First-principles data

Task: estimate the r²SCAN+rVV10 result for Sb2Se in Cmm2, orthorhombic.
Answer: absorption cross section per particle volume (C_abs/V) for a small sphere immersed in water, 400 to 700 nm 11 μm²/μm³ and absorption cross section per particle volume (C_abs/V) for a small sphere immersed in water, 700 to 1350 nm 4.7 μm²/μm³

Q: What does r2SCAN meta-GGA give for Y5In2Ga2 in Cmce?
A: The absorption cross section per particle volume (C_abs/V) for a small sphere immersed in water, 400 to 700 nm is 23 μm²/μm³ and the absorption cross section per particle volume (C_abs/V) for a small sphere immersed in water, 700 to 1350 nm is 5.5 μm²/μm³.

Task: estimate the r²SCAN+rVV10 result for B2 thorium monoantimonide.
Answer: absorption cross section per particle volume (C_abs/V) for a small sphere immersed in water, 400 to 700 nm 9.0 μm²/μm³ and absorption cross section per particle volume (C_abs/V) for a small sphere immersed in water, 700 to 1350 nm 4.7 μm²/μm³

Q: What does r2SCAN meta-GGA give for ScNiSn in P-62m?
A: The absorption cross section per particle volume (C_abs/V) for a small sphere immersed in water, 400 to 700 nm is 12 μm²/μm³ and the absorption cross section per particle volume (C_abs/V) for a small sphere immersed in water, 700 to 1350 nm is 3.7 μm²/μm³.

Task: estimate the r2SCAN meta-GGA result for La4Rh7Ga6 in Im-3m, cubic.
Answer: absorption cross section per particle volume (C_abs/V) for a small sphere immersed in water, 400 to 700 nm 13 μm²/μm³ and absorption cross section per particle volume (C_abs/V) for a small sphere immersed in water, 700 to 1350 nm 5.7 μm²/μm³

Q: What does r2SCAN meta-GGA give for NbVNi2 in P4/mmm, tetragonal?
A: The absorption cross section per particle volume (C_abs/V) for a small sphere immersed in water, 400 to 700 nm is 13 μm²/μm³ and the absorption cross section per particle volume (C_abs/V) for a small sphere immersed in water, 700 to 1350 nm is 3.5 μm²/μm³.

Q: What does r2SCAN meta-GGA give for La2AgAl4Si3 in P-4m2, tetragonal?
A: The absorption cross section per particle volume (C_abs/V) for a small sphere immersed in water, 400 to 700 nm is 14 μm²/μm³ and the absorption cross section per particle volume (C_abs/V) for a small sphere immersed in water, 700 to 1350 nm is 4.2 μm²/μm³.

Task: estimate the r2SCAN meta-GGA result for Pd8B2As in C2/m.
Answer: absorption cross section per particle volume (C_abs/V) for a small sphere immersed in water, 400 to 700 nm 18 μm²/μm³ and absorption cross section per particle volume (C_abs/V) for a small sphere immersed in water, 700 to 1350 nm 6.6 μm²/μm³

Task: estimate the r²SCAN+rVV10 result for CsAmS2 in R-3m, rhombohedral.
Answer: absorption cross section per particle volume (C_abs/V) for a small sphere immersed in water, 400 to 700 nm 7.1 μm²/μm³ and absorption cross section per particle volume (C_abs/V) for a small sphere immersed in water, 700 to 1350 nm 1.7 μm²/μm³

Q: What does r2SCAN meta-GGA give for LaRu2SiC in Cmcm, orthorhombic?
A: The absorption cross section per particle volume (C_abs/V) for a small sphere immersed in water, 400 to 700 nm is 13 μm²/μm³ and the absorption cross section per particle volume (C_abs/V) for a small sphere immersed in water, 700 to 1350 nm is 6.2 μm²/μm³.

Q: What does r²SCAN+rVV10 give for Rb3PtP2 in C2/c, monoclinic?
A: The absorption cross section per particle volume (C_abs/V) for a small sphere immersed in water, 400 to 700 nm is 9.1 μm²/μm³ and the absorption cross section per particle volume (C_abs/V) for a small sphere immersed in water, 700 to 1350 nm is 4.6 μm²/μm³.

Q: What does r2SCAN meta-GGA give for BaPtSnSi2 in I4mm?
A: The absorption cross section per particle volume (C_abs/V) for a small sphere immersed in water, 400 to 700 nm is 14 μm²/μm³ and the absorption cross section per particle volume (C_abs/V) for a small sphere immersed in water, 700 to 1350 nm is 6.3 μm²/μm³.

Task: estimate the r2SCAN meta-GGA result for URu4B4 in I4_1/acd, tetragonal.
Answer: absorption cross section per particle volume (C_abs/V) for a small sphere immersed in water, 400 to 700 nm 9.8 μm²/μm³ and absorption cross section per particle volume (C_abs/V) for a small sphere immersed in water, 700 to 1350 nm 2.7 μm²/μm³

Task: estimate the r2SCAN meta-GGA result for ScCuAu4Zn2 in R-3m, rhombohedral.
Answer: absorption cross section per particle volume (C_abs/V) for a small sphere immersed in water, 400 to 700 nm 18 μm²/μm³ and absorption cross section per particle volume (C_abs/V) for a small sphere immersed in water, 700 to 1350 nm 3.3 μm²/μm³

Task: estimate the r2SCAN meta-GGA result for Sr2Pt3Zn5 in Ibam.
Answer: absorption cross section per particle volume (C_abs/V) for a small sphere immersed in water, 400 to 700 nm 23 μm²/μm³ and absorption cross section per particle volume (C_abs/V) for a small sphere immersed in water, 700 to 1350 nm 5.0 μm²/μm³

Q: What does r2SCAN meta-GGA give for La3Ag2Zn2Si4 in Immm?
A: The absorption cross section per particle volume (C_abs/V) for a small sphere immersed in water, 400 to 700 nm is 14 μm²/μm³ and the absorption cross section per particle volume (C_abs/V) for a small sphere immersed in water, 700 to 1350 nm is 6.6 μm²/μm³.

Q: What does r2SCAN meta-GGA give for Mg3Rh4Si in R-3m, rhombohedral?
A: The absorption cross section per particle volume (C_abs/V) for a small sphere immersed in water, 400 to 700 nm is 21 μm²/μm³ and the absorption cross section per particle volume (C_abs/V) for a small sphere immersed in water, 700 to 1350 nm is 6.9 μm²/μm³.

Q: What does r²SCAN+rVV10 give for SrZn2Bi2 in I4/mmm, tetragonal?
A: The absorption cross section per particle volume (C_abs/V) for a small sphere immersed in water, 400 to 700 nm is 14 μm²/μm³ and the absorption cross section per particle volume (C_abs/V) for a small sphere immersed in water, 700 to 1350 nm is 4.4 μm²/μm³.

Q: What does r2SCAN meta-GGA give for CaMgIn5 in P4/mmm?
A: The absorption cross section per particle volume (C_abs/V) for a small sphere immersed in water, 400 to 700 nm is 13 μm²/μm³ and the absorption cross section per particle volume (C_abs/V) for a small sphere immersed in water, 700 to 1350 nm is 2.0 μm²/μm³.

Q: What does r2SCAN meta-GGA give for ZrPd5Si in P4/mmm, tetragonal?
A: The absorption cross section per particle volume (C_abs/V) for a small sphere immersed in water, 400 to 700 nm is 10 μm²/μm³ and the absorption cross section per particle volume (C_abs/V) for a small sphere immersed in water, 700 to 1350 nm is 2.7 μm²/μm³.

Q: What does r2SCAN meta-GGA give for SrPd2Ag2Al in Cmmm?
A: The absorption cross section per particle volume (C_abs/V) for a small sphere immersed in water, 400 to 700 nm is 27 μm²/μm³ and the absorption cross section per particle volume (C_abs/V) for a small sphere immersed in water, 700 to 1350 nm is 5.7 μm²/μm³.

Q: What does r2SCAN meta-GGA give for Tb2Au2In in P4/mbm, tetragonal?
A: The absorption cross section per particle volume (C_abs/V) for a small sphere immersed in water, 400 to 700 nm is 19 μm²/μm³ and the absorption cross section per particle volume (C_abs/V) for a small sphere immersed in water, 700 to 1350 nm is 4.6 μm²/μm³.

Task: estimate the r2SCAN meta-GGA result for TlMo3Se3 in P63/m.
Answer: absorption cross section per particle volume (C_abs/V) for a small sphere immersed in water, 400 to 700 nm 5.6 μm²/μm³ and absorption cross section per particle volume (C_abs/V) for a small sphere immersed in water, 700 to 1350 nm 0.95 μm²/μm³

Q: What does r2SCAN meta-GGA give for Ti4ZnAl5 in P4/m, tetragonal?
A: The absorption cross section per particle volume (C_abs/V) for a small sphere immersed in water, 400 to 700 nm is 16 μm²/μm³ and the absorption cross section per particle volume (C_abs/V) for a small sphere immersed in water, 700 to 1350 nm is 5.1 μm²/μm³.